DFT results

Q: What does GGA-PBEsol give for InSeO3F (space group P-1, triclinic)?
A: The conduction-band effective mass is 0.70 m_0.

Q: What does r2SCAN+D3(BJ) give for Cs2Y2S3Te (space group P3m1)?
A: The conduction-band effective mass is 0.51 m_0.

Q: What does HSE06+D3(BJ) give for a sheet of Te2SeO7 (space group Pmn21) (1 layer)?
A: The conduction-band effective mass is 1.38 m_0.

Task: estimate the r2SCAN+D3(BJ)-ATM result for InGa3Al2P6 (space group C2, monoclinic) (remark: doubtful).
Answer: conduction-band effective mass 0.37 m_0

Task: estimate the r²SCAN result for Mg4Zn4SeTe7 (space group Pmm2).
Answer: conduction-band effective mass 0.18 m_0

Task: estimate the DFT-LDA result for CaCoF4 (space group I41/a, tetragonal) (remark: doubtful).
Answer: conduction-band effective mass 7.77 m_0

Q: What does GGA-PBEsol give for Zr3Pd2Pt2As4 (space group Fmm2, orthorhombic)?
A: The conduction-band effective mass is 0.37 m_0.

Task: estimate the r²SCAN result for KNaPdSe2 (space group Cmc21).
Answer: conduction-band effective mass 0.62 m_0

Q: What does HSE give for Mg2MnI6 (space group P-31m)?
A: The conduction-band effective mass is 0.77 m_0.

Q: What does r²SCAN give for WMoS3Te (space group Cm)?
A: The conduction-band effective mass is 0.56 m_0.

Task: estimate the HSE12+SOC result for In3Al2NP4 (space group Cm).
Answer: conduction-band effective mass 0.15 m_0

Q: What does r²SCAN give for Ag2SnSe2Te (space group Cmc21, orthorhombic) (remark: doubtful: the gap is so narrow that the bands may be inverted)?
A: The conduction-band effective mass is 0.05 m_0.

Q: What does rVV10 give for InGa5Te4S2 (space group Cm, monoclinic)?
A: The conduction-band effective mass is 0.24 m_0.

Task: estimate the r²SCAN result for Cd4As5P3 (space group P1, triclinic).
Answer: conduction-band effective mass 0.52 m_0

Q: What does SOGGA give for Cs2ThI6 (space group P-3m1) (remark: doubtful)?
A: The conduction-band effective mass is 1.65 m_0.

Task: estimate the HISS result for Pb2Sn2Se3Te (space group Amm2).
Answer: conduction-band effective mass 0.21 m_0

Q: What does AM05 give for InAl2As3 (space group Cc, monoclinic)?
A: The conduction-band effective mass is 0.08 m_0.

Task: estimate the r2SCAN+rVV10 result for Zr2Pt2GaBi (space group I-42d, tetragonal).
Answer: conduction-band effective mass 0.84 m_0

Task: estimate the WC result for KTlSe3 (space group Cmc21, orthorhombic).
Answer: conduction-band effective mass 0.26 m_0

Q: What does r2SCAN+rVV10 give for a sheet of CaTlSCl (space group R3m) (1 layer)?
A: The conduction-band effective mass is 0.90 m_0.

Task: estimate the r²SCAN result for rubidium hexaiodostannate (space group P21/c, monoclinic).
Answer: conduction-band effective mass 0.56 m_0

Q: What does DFT-LDA give for SnSSe (space group C2/c, monoclinic) (remark: doubtful)?
A: The conduction-band effective mass is 0.38 m_0.

Q: What does rVV10 give for a sheet of Sn5S8Se2 (space group C2/m, monoclinic) (1 ML) (remark: doubtful)?
A: The conduction-band effective mass is 0.44 m_0.

Task: estimate the r2SCAN+D3(BJ) result for a sheet of CaPS3 (space group R-3, rhombohedral) (number of layers: 3).
Answer: conduction-band effective mass 0.63 m_0